Calculated properties

compound, symmetry, functional, transverse elastic wave velocity in the polycrystal [km s⁻¹], Debye temperature from elastic constants [K]
Ir5Rh4Co, P4/mmm, PBEsol, 3.417, 474.5
ordered Mg0.6Cd0.2Zn0.2S0.6Se0.4, Cm, PET-OMAD-S (machine-learned potential), 2.225, 260.0
ordered Sc5Ag4Sn0.5Si0.5, I4/mmm, PET-MAD-S 1.6 (machine-learned potential), 2.097, 258.0
VMn5Ga4, P4/mmm, PBEsol, 2.805, 404.0
ordered Cd0.25Hg0.25Zn0.5Te0.5Se0.5, Pm, PBEsol, 1.671, 183.7
Y9Zn2Ga, Cmmm, r2SCAN, 2.393, 259.4
GaAl3InBP6, Cm, PET-MAD-S 1.6+D3(BJ) (machine-learned potential), 3.940, 484.3
V7Fe6, R-3m, PBEsol, 3.611, 529.9
ordered CuIn0.5Ga2.5P2S2, I-42m, PET-OMAD-S (machine-learned potential), 2.892, 355.3
Ba2SrMg2As4, C2/m, PET-OMat-S (machine-learned potential), 2.291, 246.1
ordered Ta0.875Nb0.125N, P-6m2, PET-OMat-S (machine-learned potential), 3.549, 533.0
MgGa2SeSTe2, P1, r2SCAN, 2.057, 223.8
Ta5Nb3Ru, Imm2, PET-OMat-S (machine-learned potential), 1.901, 245.3
ordered Zn0.5Cd0.25Hg0.25Te0.75Se0.25, Cm, SevenNet-0+D3(BJ) (machine-learned potential), 1.336, 144.8
Cs3K3Te2SSe3, R3, r2SCAN, 1.406, 133.6
AlGaS2Se, Cc, PBEsol, 2.412, 274.5
Nb5VCr2, C2, PET-OMat-S (machine-learned potential), 1.731, 232.2
Zr2Ta6Rh, Immm, PET-OMat-S (machine-learned potential), 1.499, 191.0
InGa2BP4, Pm, r2SCAN, 3.736, 461.7
HfZrIr6B, F-43m, MACE-MPA-0 (machine-learned potential), 2.803, 379.5
ScInGa2O6, Imm2, PBEsol, 3.660, 544.1
Sn4PbSe5S, C2/m, PET-MAD-S 1.6 (machine-learned potential), 1.828, 200.7
Ba2SrAlO, P4/mmm, PBEsol, 2.225, 237.6
ordered AgSn1.5Si0.5As3, P1, r2SCAN, 2.092, 234.6